Simulation summary

compound, space group, case, theory, remark, net spin moment of the cell [μB]
rhombohedral Fe3PtNi4, "R-3m, #166", "neutral Pt antisite on the Fe site, 32-atom cell", HISS, doubtful, 49.84